Simulation summary

Calculations on NbTa₂Hf₃C₆ (space group P-3m1) with rSCAN yield a volume of 11.7 Å³ per atom.

With PBEsol+D3(BJ), we obtain for AlAgCs₂Cl₆ (space group Fm-3m) a direction-averaged optical dielectric constant of 3.451, a directionally averaged long-wavelength refractive index of 1.858 and a birefringence (n_e − n_o) of 0.000.

With PET-OMAD-S (machine-learned potential), we obtain for ordered Ge₀.₄Sn₀.₆ (space group R3m) (+1.5% biaxial strain in the (0001) plane) (remark: without LO-TO splitting) a highest optical phonon frequency at Γ of 219 cm^-1.

Calculations on Ir5Co (space group P4/mmm) with PBEsol+DMFT yield a maximum dynamically screened moment of a d shell in the paramagnetic state of 0.621 μ_B, a highest instantaneous on-site magnetic moment of the d electrons of 1.595 μ_B and a quasiparticle mass renormalisation of 1.429.